DFT results

LDA gives BiSb₃Se₆ (Pm, No. 6) (remark: doubtful: it includes the strain energy of another functional's geometry) an enthalpy of mixing ΔH_mix from the R3̄m end members Bi₂Se₃ and Sb₂Se₃ of 4.049 meV/atom.